Computed values

When IrF3(11-20) in R-3c (t_film = 9.9 Å) is calculated with r2SCAN+SOC (remark: doubtful: it includes the strain energy of another functional's geometry), the surface energy is 1.35 J/m2. When Hf2NiAg3 in P4mm is calculated with r2SCAN meta-GGA, the density of states within about 0.2 eV of the Fermi level is 0.433 states/eV per atom. We ran HSE06 hybrid DFT on Sc6Ru5Co(001) in Immm (t_film = 6.7 Å) and found that its computed band gap is 0.00 eV. When LaHfAu2Ga2(11-20) in P-6m2 (t_film = 6.7 Å) is calculated with HSE12s, the work function is 4.00 eV. When CoCu2Al(010) in C2/m (t_film = 4.0 Å) is calculated with HSE06 hybrid DFT, the net moment is 0.48 μB/atom. When substitutional Mg on the Sc site in ScOF in Fddd (1/8 substitution) is calculated with RS-DDH, the computed widest gap near the Fermi level is 6.002 eV, the computed gap between filled and empty levels is 0.000 eV, the net spin moment of the cell is 1 μB and the largest spin moment on one atom is 0.185 μB. We ran vdW-DF2 on the (010) surface of Ag2HgGeSeTe3 in Cm (13.3 Å film) and found that its electron affinity is 5.21 eV. We ran LAK on ZrRu2Si2 in I4/mmm and found that its volume is 15.9 Å³/atom. We ran r2SCAN meta-GGA on a neutral H interstitial in W3MoC2 in P2/m (36-atom cell) and found that its largest shift of a host atom is 0.062 Å. When Ca6HfSe6S2 in I4/mmm is calculated with PET-OMAD-S (machine-learned potential), the shear modulus (Hill average) is 32.99 GPa, the Young's modulus (Hill average) is 79.78 GPa, the highest zone-centre vibration of the computed cell is 272.1 cm⁻¹, the energy of mixing from Ca6HfS8 and Ca6HfSe8 in the Fm-3m structure is 7.141 meV/atom, the Poisson's ratio (Hill average) is 0.209 and the longitudinal speed of sound in a polycrystal is 4.655 km/s. We ran r2SCAN meta-GGA on CaTi2WO8 in C2/m and found that its computed band gap is 2.37 eV. When neutral antisite Ga on the Cr sublattice in Ti2Cr2GaS8 in Imm2 (cell size N_atoms = 26) is calculated with r2SCAN meta-GGA, the mean outward shift of the defect site's first shell of neighbours is 0.042 Å and the largest shift of a host atom is 0.093 Å. We ran HSE06 hybrid DFT on Au2ZnAl2(010) in Pmmn (t_film = 4.3 Å) and found that its computed band gap is 0.00 eV. When a neutral Ir interstitial in Ir2HgO6 in P-31m (27-atom cell, from the pure elements) is calculated with DFT-LDA (remark: doubtful: it includes the strain energy of another functional's geometry), the defect formation energy is -0.07 eV. We ran TM on Cs2ZrCl4Br2(100) in C2/m (t_film = 12.8 Å) and found that its computed smallest direct gap is 3.446 eV. We ran MS1 on a neutral Pb vacancy in Cs2MgPb in Cmcm (cell size N_atoms = 32) (remark: doubtful: the moment doesn't fit the electron count, so bands are partly filled on this k-mesh) and found that its net spin moment of the cell is 1.75 μB and its largest spin moment on one atom is 0.042 μB. When Sr2Pd4ZnP3 in C222 is calculated with DFT (PBEsol), the density of states within about 0.4 eV of the Fermi level is 0.474 states/eV per atom. We ran r2SCAN meta-GGA on a (101)-oriented slab of Sr2YCu3O6 (around 11 Å in thickness, indices relative to the ordered structure's axes, outermost Cu exchanged for Zn) and found that its density of states within about 0.2 eV of the Fermi level is 0.118 states/eV per atom. We ran r2SCAN meta-GGA on a neutral Mg-on-La antisite (site 2 of 2) in MgLa2Y in I-4m2 (36-atom cell) and found that its mean outward shift of the defect site's first shell of neighbours is -0.044 Å and its largest shift of a host atom is 0.139 Å. When substitutional Ca on the La site in La2AgF8 in C2/m (1/6 substitution) is calculated with optB88-vdW, the density of states within about 0.4 eV of the Fermi level is 0.216 states/eV per atom. We ran MS0 on substitutional Sc on the Y site in Y2Co3Ge in R-3m (1/8 substitution) (remark: doubtful: it includes the strain energy of another functional's geometry) and found that its substitution energy is -0.37 eV. We ran GW (G0W0@PBE) on WO3 in P4/nmm and found that its computed band gap is 1.15 eV. Experimentally, WO3 (monoclinic) has a band gap of 2.6 eV (approximate value). When MgSc5Ir4(110) in P4/mmm (t_film = 4.4 Å) is calculated with DFT (PBEsol), the surface energy is 1.55 J/m2. When Fe6IrGa in R-3m is calculated with r2SCAN+rVV10, the density of states within about 0.4 eV of the Fermi level is 0.480 states/eV per atom, the spin polarisation near the Fermi level is -25.90 % and the largest spin moment on one atom is 3.007 μB.